Simulation summary

1. InGaZnO4 (amorphous, low density, 4.75 g/cm³), In atom (bonded to 5 O; 3.64 Å from the defect) at an O vacancy holding one H (charge +1; as H on metal; the missing O was bonded to 3 In; nearest metals In at 1.9 Å, In at 2.1 Å, In at 2.1 Å, Zn at 3.2 Å and Zn at 3.4 Å): HSE06 on r2SCAN geometries (remark: such values missed their lab check, which had only other elements; a learned potential made the glass) ¹¹⁵In nuclear quadrupole coupling constant (C_Q) 410 MHz
2. a-InGaZnO (In:Ga:Zn = 5:1:3), In atom (bonded to 6 O; 2.53 Å from the defect) (the higher in coupling of 2 such) at interstitial H (charge +1; as a hydroxyl; nearest metals In at 2.5 Å, In at 2.5 Å, In at 3.0 Å, In at 3.0 Å and In at 3.0 Å): LAK on r2SCAN geometries (remark: such values missed their lab check, which had only other elements; a learned potential made the glass) ¹¹⁵In nuclear quadrupole coupling constant (C_Q) -76 MHz